First-principles data

ωB97M-V/SMD//B3LYP-D4 with no outer waters run on aqueous species La(OH)(H2O)7²⁺, CN 8 dodecahedron, mult. = 1 finished: Wiberg index for the lanthanum–hydroxide bond = 0.63, min. La–O(aqua) Wiberg bond order (WBO) = 0.22, largest La–O(water) Wiberg bond index = 0.25